Computed values

## CoIr<sub>7</sub> (Fm-3m)
r²SCAN results
computed E<sub>gap</sub>: 0.00 eV

## ZrNi<sub>2</sub>Si<sub>2</sub> (I4/mmm), Se interstitial defect (Se<sub>i</sub>)
r²SCAN results
remark: sensitive to the k-mesh
Se–host binding energy for a single guest atom: -4.84 eV

## MnTaO<sub>4</sub> (P-1)
r2SCANh results
total magnetic moment per atom: 0.00 Bohr magnetons per atom

## φ-Mn<sub>3</sub>Al<sub>10</sub> (10-10) surface
r²SCAN results
workfunction: 4.52 eV

## antifluorite Sr<sub>2</sub>Si
r²SCAN results
total magnetic moment per atom: 0.00 Bohr magnetons per atom

## TlPaO<sub>3</sub> (Pm-3m)
HSE06 results
ΔH<sub>f</sub>: -2.83 eV per atom

## Ag<sub>4</sub>TeSe<sub>5</sub> (001) surface (I4/m)
r²SCAN results
workfunction: 4.86 eV

## Ba<sub>11</sub>Bi<sub>10</sub> (Immm)
r2SCAN+rVV10 results
density: 6.92 g/cm³
energy relative to competing phases: -3 meV atom⁻¹
energy of cohesion: 3.52 eV per atom
total DOS at the Fermi energy: 0.11 per eV per atom

## AgCuHgSiSe<sub>4</sub> (I-4), substitutional Sb on the Se site (SbSe)
the study of a defect (r2SCAN, against HSE06's band edges) results
defect formation energy at mid-gap under the most favorable growth conditions: 0.91 eV

## W<sub>5</sub>CdB<sub>18</sub> (P3m1)
r²SCAN results
ΔH<sub>f</sub>: -0.06 eV per atom

## Ba<sub>3</sub>Mn<sub>2</sub>O<sub>8</sub> (R-3m)
r2SCAN (on a learned potential's structures, which DFT didn't relax again where its forces were small, with any size correction from that potential's own relaxations) results
copper interstitial migration energy along the most favorable pathway: 0.583 eV

## CuPt(CN)<sub>4</sub> (Cmcm)
HSE06 results
computed E<sub>gap</sub>: 3.35 eV